Simulation summary

Formula	Case	Method	Zero-point vibrational energy (ZPVE) of the transition state relative to the separated reactants for singlet step 1 of 2 [kJ mol⁻¹]
gas-phase reaction RuCp2 + Si(NH2)4 → Ru(NH2)Cp + Si(NH2)3(cyclo[CHCHCHCHCH])	second reactant: a molecular model of an amino group; surface modeled: silicon nitride	ωB97X-D3(BJ)	4.8